DFT results

hexagonal Ge2NiTa6 [No. 189]
functional: PET-OMat-S (machine-learned potential)
shear modulus (Hill average): 81.69 GPa
Young's modulus (Hill average): 214.9 GPa
elastic constant C11: 309.4 GPa
elastic constant C12: 135.7 GPa
elastic constant C13: 151.9 GPa
elastic constant C33: 253.6 GPa

monoclinic O4ScV [No. 13]
functional: PET-OMat-S (machine-learned potential)
lowest optical phonon at the zone centre (negative if imaginary): 82.26 cm⁻¹

(110)-oriented tetragonal Nb4Pt3Rh surface [No. 123], d_slab = 3.9 Å
functional: r2SCAN+SOC
density of states within about 0.2 eV of the Fermi level: 1.034 states/eV per atom

orthorhombic PbSnTe2 [No. 38], isolated sheet, thickness 1 layer
functional: rev-vdW-DF2
hole mass (harmonic mean over directions): 0.091 m_e